r²SCAN+rVV10 predicts that a cubic BN(110)/orthorhombic PbZrO3(100) junction has a work of interfacial separation of 0.639 J m-2, a smallest cross-interface atomic separation of 1.42 Å and a dipole potential step across the interface of 0.630 eV.
r²SCAN+rVV10 gives a rhombohedral GaF3(10-11)/rhombohedral Ga2O3(10-11) junction, fit 3 a work of interfacial separation of 1.51 J m-2, a smallest cross-interface atomic separation of 1.88 Å and a dipole potential step across the interface of 1.06 eV.
r²SCAN+rVV10 predicts that a monoclinic Pb2O3(10-1)/orthorhombic PbZrO3(100) junction, fit 2 has a work of interfacial separation of 0.691 J m-2, a smallest cross-interface atomic separation of 2.21 Å and a dipole potential step across the interface of -0.0302 eV.
r²SCAN+rVV10 predicts that a body-centered tetragonal In(001)/C-type Lu2O3(100) junction (remark: this method failed a lab check: work of separation) has a work of interfacial separation of 1.49 J m-2.